{"compound": "CoFe₃Pa₂", "space_group": "Cm, No. 8", "method": "r2SCAN, from the optical spectrum", "intraband plasma energy ħω_p [eV]": 1.85}
{"compound": "CaZr2N3", "space_group": "P-3m1", "method": "r2SCAN, from the optical spectrum", "intraband plasma energy ħω_p [eV]": 4.29}
{"compound": "Y₁₄N₉S₅", "space_group": "R3̄m, No. 166", "method": "r2SCAN, from the optical spectrum", "intraband plasma energy ħω_p [eV]": 3.87}
{"compound": "Mg3Cd5SbN", "space_group": "P4mm", "system": "wavelength: 800, thickness: 10", "method": "r2SCAN, from the optical spectrum", "intraband plasma energy ħω_p [eV]": 4.56}